1. Ba₂ZnBi₂(010) (Ibam) covered by Au(111) (Fm-3m): r²SCAN+rVV10 (remark: this method failed a lab check: work of separation) separation work 1.27 J/m2
2. Pt₂Si/Si(111): r²SCAN with HSE06 band edges n-type Schottky barrier height 0.690 eV, p-type Schottky barrier height 0.429 eV [expt.: Pt2Si on Si: Schottky barrier for electrons 0.78 eV (n-type)]
3. GaGeTe(0001) (R-3m)/CdS(111)A (F-43m) heterointerface: r²SCAN+rVV10 with HSE06 band edges valence band step from CdS to GaGeTe 0.648 eV, conduction band step from CdS to GaGeTe -0.658 eV
4. ZnS/AlP0.9375Sb0.0625 on ZnS(110): HSE06 with spin–orbit coupling (remark: this method failed a lab check: barrier for electrons) conduction band step from ZnS to AlP₀.₉₃₇₅Sb₀.₀₆₂₅ -0.661 eV
5. Pt(111) (Fm-3m)/FeP₂(010) (Pnnm), fit 3: r²SCAN+rVV10 with HSE06 band edges (remark: this method failed a lab check: a barrier's change between two metals on one substrate) n-type Schottky barrier height 0.416 eV, p-type Schottky barrier height 1.20 eV
6. Ba₂PCl(0001) (R-3m)/SnO₂(100) (P4₂/mnm) heterointerface, fit 2: r²SCAN+rVV10 with HSE06 band edges valence band step from SnO₂ to Ba₂PCl 2.93 eV, conduction band step from SnO₂ to Ba₂PCl 1.89 eV
7. Fm-3m HoN(100) on P63/mmc MoSe2(0001): r²SCAN+rVV10 with HSE06 band edges (remark: 4f levels left out) valence band step from MoSe₂ to HoN 0.842 eV, conduction band step from MoSe₂ to HoN 0.270 eV
8. GaAs(110) (F-43m) covered by Sr₂PdO₃(001) (Immm), fit 3: r²SCAN+rVV10 separation work 0.407 J/m2, minimum interfacial distance 3.16 Å, interface dipole (ID) -0.973 eV
9. CsCl(110) (Pm-3m) covered by Nb(110) (Im-3m): r²SCAN+rVV10 (remark: this method failed a lab check: work of separation) separation work 0.557 J/m2
10. Ge(100) (Fd-3m) covered by AgScSe₂(0001) (P-3m1), fit 2: r²SCAN+rVV10 minimum interfacial distance 2.56 Å, interface dipole (ID) -0.885 eV
11. Pnma SrRuO3(101) on Fm-3m TbN(100): r²SCAN+rVV10 minimum interfacial distance 2.17 Å, interface dipole (ID) 1.44 eV
12. antiperovskite Sc₃InN (#221): r²SCAN net magnetic moment μ 0.0 μB per atom
13. CaHBr(001) (P4/nmm)/Cu₂ZnSnS₄(001) (I-4) heterointerface, fit 2: r²SCAN+rVV10 with HSE06 band edges valence band step from Cu₂ZnSnS₄ to CaHBr -2.26 eV, conduction band step from Cu₂ZnSnS₄ to CaHBr 1.56 eV
14. VNi₃(101) (I4/mmm) covered by Fe(111) (Im-3m): r²SCAN+rVV10 separation work 5.40 J/m2, minimum interfacial distance 2.28 Å, work function of Fe minus that of VNi₃ -0.921 eV
15. TeO2 on InSe: r²SCAN+rVV10 with HSE06 band edges (remark: this method failed a lab check: barrier for holes) valence band step from TeO₂ to InSe 0.159 eV
16. Ca(OH)₂/MoSi₂N₄ van der Waals heterostructure: HSE06 with r²SCAN's spin-orbit shift calculated band gap Eg of MoSi₂N₄ 2.40 eV, calculated band gap Eg of Ca(OH)₂ 5.13 eV
17. RuAs₂(010) (Pnnm) covered by Nb₂C(011) (Pnma): r²SCAN+rVV10 minimum interfacial distance 2.00 Å, interface dipole (ID) -1.02 eV
18. CuInSe₂(103) (I-42d) covered by K₃As(10-10) (P6₃/mmc): r²SCAN+rVV10 separation work 1.06 J/m2, minimum interfacial distance 2.46 Å, interface dipole (ID) -2.84 eV
19. HfS₃(001) (P2₁/m) covered by ThCu₂P₂(0001) (P-3m1): r²SCAN+rVV10 separation work 0.539 J/m2, minimum interfacial distance 2.46 Å, interface dipole (ID) 0.164 eV
20. Fm-3m Ca(111) on R-3m Bi2Te3(0001): r²SCAN+rVV10 (remark: this method failed a lab check: work of separation) separation work 1.08 J/m2
21. SiO₂(101) (P4₁2₁2) covered by ZnPtF₆(01-12) (R-3): r²SCAN+rVV10 minimum interfacial distance 1.58 Å
22. GeAsSe(001) (Pnna) covered by Gd₂O₃(110) (Ia-3): r²SCAN+rVV10 separation work 0.459 J/m2, minimum interfacial distance 1.84 Å, interface dipole (ID) -0.952 eV
23. Ba₂NF(01-12) (R-3m) covered by Cs₂O(0001) (R-3m), fit 3: r²SCAN+rVV10 separation work 0.194 J/m2, minimum interfacial distance 3.98 Å, interface dipole (ID) -0.530 eV
24. AlInP₂(001) (P-4m2) [zincblende (100)] covered by GeSe(001) (Pnma): r²SCAN+rVV10 separation work 0.687 J/m2, minimum interfacial distance 2.34 Å, interface dipole (ID) -0.0833 eV